Simulation summary

Ni7AlAs2 (I4/mmm, no. 139) / r2SCAN / E_form -0.3 eV/atom
La2Ag2In3 (Cmcm, no. 63) / r2SCAN / E_form -0.5 eV/atom
Ti3CoIr2GaAl2 (Amm2, no. 38) / r2SCAN / E_form -0.8 eV/atom
LaCe2YN4 (P2/m, no. 10) / r2SCAN / E_form -1.7 eV/atom
LaCuSnS3 (Pnma, no. 62) / r2SCAN / E_form -1.2 eV/atom
C8H4N8 (P21, no. 4) / r²SCAN+rVV10 / E_form 0.3 eV/atom
ordered TlIn0.5Al0.5Se2 (C2, no. 5) / r²SCAN+rVV10 / E_form -0.7 eV/atom
Ac2NpPuN6 (P21/c, no. 14) / r2SCAN / E_form -1.4 eV/atom
Cu2MnCr3O8 (R-3m) / r²SCAN+U / E_form -1.9 eV/atom
Bi3CuS5 (C2/m, no. 12) / r2SCAN / E_form -0.4 eV/atom
La2MgRh4Ge3 (P-4m2, no. 115) / r2SCAN / E_form -0.9 eV/atom
Sr4Mg3Ga2 (C2/m) / r2SCAN / E_form -0.2 eV/atom
CaLaIr2Zn (Imm2, no. 44) / r2SCAN / E_form -0.6 eV/atom
Li2Nb2SeS3 (P3m1) / r2SCAN / E_form -1.4 eV/atom
Ba2Au5Sb3 (Ibam) / r²SCAN+rVV10 / E_form -0.6 eV/atom
Nb3MoGa2C2 (P3m1) / r2SCAN / E_form -0.5 eV/atom